First-principles data

Within r2SCAN meta-GGA, CaO₆SbTa (No. 163) (T/K = 300) is found to have a median free path (heat carriers) of 35 nm, a median speed (heat carriers) of 2.9 km/s and a median lifetime (heat carriers) of 13 ps.